First-principles data

[PBE+D3(BJ)] ordered Bi2S0.5Se0.5Te2 in C2/m: energy of formation = -0.31 eV per atom
[GGA-PBEsol] MoSTe, two-dimensional crystal (remark: doubtful): electron affinity = 3.36 eV
[r²SCAN] SrTaRu2Si2 in P4mm: density of states within about 0.2 eV of the Fermi level = 0.609 states/eV per atom
[r²SCAN] ordered CuIn0.75Ga0.25O2 in P2/m: mean electron mass = 0.48 electron masses
[PBE+D3] InBP2 in R3m, +2% biaxial (0001) strain at constant perpendicular cell length: energy relative to the unstrained cell = 6.965 meV/atom, mean in-plane stress, positive in tension = 3.113 GPa
[GGA-PBEsol] ordered Ta0.25Nb0.75N in P-6m2, (10-10) biaxial strain, ε = +1.5%: lattice constant c = 11.21 Å, density = 10.05 g/cm³, mean distance to the nearest neighbour = 2.196 Å, shortest distance from N to its first shell of neighbours = 2.195 Å, longest distance from N to its first shell of neighbours = 2.225 Å, strain normal to the (10-10) plane = -0.950 %
[GGA-PBE] Re3Te2Se2Br, two-dimensional crystal, in-plane strain: +1.5%, biaxial: mean distance to the nearest neighbour = 2.579 Å, height between the outermost atoms = 8.316 Å, shortest distance from Br to its first shell of neighbours = 2.529 Å, longest distance from Br to its first shell of neighbours = 2.529 Å
[r²SCAN] AgCuSn2 in P3m1 (remark: doubtful): mean Fermi velocity = 9.659 10⁵ m/s